* single Sb adatom on clean Si(100)-p(2×2) with buckled dimers, not reacted with the substrate: HSE06+D3(BJ)//r2SCAN+rVV10 (remark: the same calculation in r2SCAN+rVV10 missed its lab check; the intact adatom is only metastable) binding energy against the free atom (positive if bound) 3.03 eV
* Sn adatom on Ir(111), not reacted with the substrate: RPBE (remark: the same calculation in r2SCAN+rVV10 missed its lab check) binding energy against the free atom (positive if bound) 4.08 eV
* single iridium adatom on a bare InP(110) surface, incl. any reaction with the surface: rev-vdW-DF2 (remark: the same calculation in r2SCAN+rVV10 missed its lab check; it reacts with the surface, and a lower structure may well be missing) binding energy against the free atom (positive if bound) 6.85 eV
* single rhenium adatom on a bare TaC(100) surface, not reacted with the substrate: RPBE (remark: the same calculation in r2SCAN+rVV10 missed its lab check) binding energy against the free atom (positive if bound) 3.63 eV
* single indium adatom on the (110) surface of molybdenum with half a monolayer of oxygen ordered (2×1) in threefold hollow sites, not reacted with the substrate: r2SCAN+rVV10 (remark: this method missed its lab check) binding energy against the free atom (positive if bound) 2.74 eV
* Bi/β-Mo<sub>2</sub>N(001) (single adatom, clean surface), not reacted with the substrate: DFT-PBEsol (remark: the same calculation in r2SCAN+rVV10 missed its lab check) binding energy against the free atom (positive if bound) 4.47 eV
* isolated Co adatom on clean m-ZrO<sub>2</sub>(-111), not reacted with the substrate: r2SCAN+rVV10 (remark: this method missed its lab check; rests on an intact structure that is metastable against reacting with the surface) binding energy against the free atom (positive if bound) 2.06 eV
* single Sb adatom on a MoTe<sub>2</sub> monolayer, not reacted with the substrate: rev-vdW-DF2 (remark: the same calculation in r2SCAN+rVV10 missed its lab check) binding energy against the free atom (positive if bound) 0.57 eV
* a single Al adatom on hydroxylated monoclinic HfO2(-111), with 2.3 terminal OH and 2.3 bridging OH per nm², unreacted with the surface: r2SCAN+rVV10 (remark: this method missed its lab check) binding energy against the free atom (positive if bound) 2.44 eV
* single Bi adatom on a free monolayer of MoS2, with one top S in 16 missing, not reacted with the substrate: r2SCAN+rVV10 (remark: this method missed its lab check) binding energy against the free atom (positive if bound) 2.93 eV
* a single Pd adatom on Ti(0001), unreacted with the surface: RPBE (remark: the same calculation in r2SCAN+rVV10 missed its lab check; the slab's magnetism may be an artefact) binding energy against the free atom (positive if bound) 4.23 eV
* Mn adatom on Pt(111), not reacted with the substrate: RPBE (remark: the same calculation in r2SCAN+rVV10 missed its lab check) binding energy against the free atom (positive if bound) 3.53 eV